Simulation summary

compound	space group	case	functional	remark	E_form [eV]
Mg₃Cd₃S₅Te	Cm, #8	neutral magnesium-site vacancy (next to 4 S), 36-atom supercell, referenced to the pure elements	r2SCAN+rVV10	-	5.95
In5AlAs6	P3m1	neutral Al-on-As antisite (site 4 of 6), 36-atom cell, from the pure elements	DFT (r2SCAN)	-	2.63
BaSr₃Pd	Pm3̄m, #221	neutral interstitial oxygen, 35-atom supercell, referenced to the pure elements	hybrid DFT (HSE06)	doubtful: it includes the strain energy of another functional's geometry	-4.63
Nb₁₃Rh₃	Amm2, #38	neutral niobium-site vacancy (site 7 of 7), 32-site supercell, μ_Nb at the Nb-rich limit	DFT (r2SCAN)	-	2.83